{"compound": "rock-salt SiC", "space_group": "Fm-3m", "method": "PET-MAD-S 1.6 (machine-learned potential)", "energy difference ΔE with respect to the zincblende phase [meV/atom]": 798.8}
{"compound": "wurtzite CdS", "space_group": "P63mc", "method": "DFT (LDA)", "energy difference ΔE with respect to the zincblende phase [meV/atom]": -0.97}